DFT results

Calculations on Ba2Ag (I4/mmm) with PBEsol+D3(BJ) yield a computed electronic band gap of 0.00 eV.
With r2SCAN+D4, we obtain for Al3Ga2NP4 (P1) (remark: doubtful: it includes the strain energy of another functional's geometry) a mixing enthalpy with respect to I-4 Al5NP4 and I-4 Ga5NP4 of -22.49 meV per atom.